First-principles data

Au2CuAl (I-4m2, no. 119) | DFT-r2SCAN (remark: without LO-TO splitting) | highest Γ-point phonon frequency 219 1/cm